amorphous gallium-zinc oxide (1:1 Ga:Zn), metal atom (of those within 4 Å) whose 1s level changes most at interstitial H (charge +1) by r2SCAN meta-GGA (remark: such values missed their lab check; a learned potential made the glass; some sites include a lasting rearrangement of the glass) => average magnitude of C_Q(⁶⁷Zn) over 14 such Zn sites 29.5 MHz, ⁶⁷Zn C_Q magnitude (min of 14 Zn sites) 12.3 MHz, ⁶⁷Zn NMR quadrupolar coupling magnitude abs(C_Q), highest of 14 Zn sites 50.0 MHz, 1σ width of the distribution of zinc-67 quadrupolar coupling (C_Q) magnitudes over 14 Zn sites 12.0 MHz, magnitude of the ⁷¹Ga quadrupole coupling constant C_Q, averaged over 18 sites where the metal is Ga 16.0 MHz, ⁷¹Ga nuclear quadrupole coupling constant C_Q (smallest absolute value, 18 sites with Ga in that position) 4.7 MHz
amorphous indium-zinc oxide (1:5 In:Zn), nearest metal to an H on metal at an O vacancy holding one H (charge -1; with two electrons trapped on metals) by r2SCAN meta-GGA (remark: such values missed their lab check; a learned potential made the glass; most sites may ionize in a larger cell; some sites include a lasting rearrangement of the glass; most sites are probably less stable than at charge +1) => average magnitude of C_Q(⁶⁷Zn) over 16 such Zn sites 17.4 MHz, ⁶⁷Zn C_Q magnitude (min of 16 Zn sites) 8.6 MHz, ⁶⁷Zn NMR quadrupolar coupling magnitude abs(C_Q), highest of 16 Zn sites 36.0 MHz, 1σ width of the distribution of zinc-67 quadrupolar coupling (C_Q) magnitudes over 16 Zn sites 8.3 MHz
amorphous indium gallium zinc oxide with an atomic ratio of In:Ga:Zn = 2:3:1, metal atom (of those within 4 Å) whose 1s level changes most at an O vacancy (charge +2) by HSE06 on r2SCAN geometries (remark: such values missed their lab check; a learned potential made the glass; some sites include a lasting rearrangement of the glass) => average magnitude of C_Q(⁶⁷Zn) over 4 such Zn sites 23.5 MHz, ⁶⁷Zn C_Q magnitude (min of 4 Zn sites) 18.1 MHz, ⁶⁷Zn NMR quadrupolar coupling magnitude abs(C_Q), highest of 4 Zn sites 27.2 MHz, 1σ width of the distribution of zinc-67 quadrupolar coupling (C_Q) magnitudes over 4 Zn sites 4.1 MHz, magnitude of the ⁷¹Ga quadrupole coupling constant C_Q, averaged over 18 sites where the metal is Ga 25.1 MHz, ⁷¹Ga nuclear quadrupole coupling constant C_Q (smallest absolute value, 18 sites with Ga in that position) 6.3 MHz
amorphous In-Ga-Zn oxide (In:Ga:Zn = 1:4:1), metal with a share of the trapped electrons at an O vacancy holding one H (charge -1; with two electrons trapped on metals) by LAK on r2SCAN geometries (remark: such values missed their lab check; a learned potential made the glass; some sites may ionize in a larger cell; some sites include a lasting rearrangement of the glass; most sites are probably less stable than at charge +1) => average magnitude of C_Q(⁶⁷Zn) over 4 such Zn sites 21.8 MHz, ⁶⁷Zn C_Q magnitude (min of 4 Zn sites) 12.3 MHz, ⁶⁷Zn NMR quadrupolar coupling magnitude abs(C_Q), highest of 4 Zn sites 37.0 MHz, 1σ width of the distribution of zinc-67 quadrupolar coupling (C_Q) magnitudes over 4 Zn sites 11.8 MHz, magnitude of the ⁷¹Ga quadrupole coupling constant C_Q, averaged over 31 sites where the metal is Ga 25.8 MHz, ⁷¹Ga nuclear quadrupole coupling constant C_Q (smallest absolute value, 31 sites with Ga in that position) 9.1 MHz
amorphous InGaZnO4 with a low mass density of 4.75 g cm⁻³, metal atom (of those within 4 Å) whose 1s level changes most at interstitial H (charge +1) by LAK on r2SCAN geometries (remark: such values missed their lab check; a learned potential made the glass; some sites aren't minima in HSE06; some sites include a lasting rearrangement of the glass) => average magnitude of C_Q(⁶⁷Zn) over 12 such Zn sites 36.8 MHz, ⁶⁷Zn C_Q magnitude (min of 12 Zn sites) 9.4 MHz, ⁶⁷Zn NMR quadrupolar coupling magnitude abs(C_Q), highest of 12 Zn sites 56.5 MHz, 1σ width of the distribution of zinc-67 quadrupolar coupling (C_Q) magnitudes over 12 Zn sites 16.9 MHz, ⁶⁷Zn quadrupole coupling constant magnitude C_Q averaged over the 5 sites where the ⁶⁷Zn bonds to 3 O 50.8 MHz
amorphous Ga-Zn oxide (Ga:Zn = 1:5), nearest metal to an H on metal at an O vacancy holding two H (charge 0) by HSE06 on r2SCAN geometries (remark: such values missed their lab check; a learned potential made the glass; most sites include a lasting rearrangement of the glass) => average magnitude of C_Q(⁶⁷Zn) over 10 such Zn sites 22.6 MHz, ⁶⁷Zn C_Q magnitude (min of 10 Zn sites) 14.9 MHz, ⁶⁷Zn NMR quadrupolar coupling magnitude abs(C_Q), highest of 10 Zn sites 46.2 MHz, 1σ width of the distribution of zinc-67 quadrupolar coupling (C_Q) magnitudes over 10 Zn sites 11.1 MHz, magnitude of the ⁷¹Ga quadrupole coupling constant C_Q, averaged over 6 sites where the metal is Ga 14.4 MHz, ⁷¹Ga nuclear quadrupole coupling constant C_Q (smallest absolute value, 6 sites with Ga in that position) 6.8 MHz
amorphous indium gallium zinc oxide with an atomic ratio of In:Ga:Zn = 1:3:2, metal atom (of those within 4 Å) whose 1s level changes most at an O vacancy (charge +2) by LAK on r2SCAN geometries (remark: such values missed their lab check; a learned potential made the glass; some sites include a lasting rearrangement of the glass) => average magnitude of C_Q(⁶⁷Zn) over 13 such Zn sites 37.5 MHz, ⁶⁷Zn C_Q magnitude (min of 13 Zn sites) 8.6 MHz, ⁶⁷Zn NMR quadrupolar coupling magnitude abs(C_Q), highest of 13 Zn sites 57.7 MHz, 1σ width of the distribution of zinc-67 quadrupolar coupling (C_Q) magnitudes over 13 Zn sites 16.0 MHz, ⁶⁷Zn quadrupole coupling constant magnitude C_Q averaged over the 4 sites where the ⁶⁷Zn bonds to 3 O 51.9 MHz, ⁶⁷Zn quadrupole coupling constant magnitude C_Q averaged over the 7 sites where the ⁶⁷Zn bonds to 4 O 29.3 MHz